Computed values

Within RPBE on rescaled r²SCAN geometries, an interstitial oxygen atom paired with a substitutional phosphorus atom on the ruthenium site in Ru (P6₃/mmc, #194) (96-site supercell, pair separation 2.98 Å, 3 common host neighbors, O coordinated by 4 Ru) (remark: not checked against measurements) is found to have a binding energy (positive if they attract) of -0.122 eV. Within RPBE on rescaled r²SCAN geometries, the W-O pair (W on Al's site and interstitial O) in Al (Fm-3m) (108-site supercell, 5.23 Å apart, sharing no host neighbours, O beside 4 Al) (remark: not checked against measurements; may not be converged with the k-mesh) is found to have a binding energy (positive if they attract) of 0.041 eV.